According to r²SCAN, La4CuSn8 [Pmm2] has a mean Bader charge (La) of 1.42 e, a mean Bader charge (Cu) of -0.44 e and a mean Bader charge (Sn) of -0.65 e.
At the r2SCAN+U level, FeOF [Pnma, no. 62] shows a mean Bader charge (Fe) of 1.98 e, a mean Bader charge (O) of -1.20 e and a mean Bader charge (F) of -0.78 e.